DFT results

According to PBEsol, an isolated Mo adatom on Cu(111) with 25% W in the top layer (remark: the adatom is metastable, as it's lower once it enters or rearranges the surface; functionals disagree on its spin; the added element's arrangement is assumed) has a distance to the nearest W atom (at its lowest site) of 2.17 Å, a height above the clean surface's outermost atom (at its lowest site) of 1.72 Å, a Bader charge (at its lowest site) of 0.30 e and a magnitude of its Hirshfeld spin moment (at its lowest site) of 0.00 μB.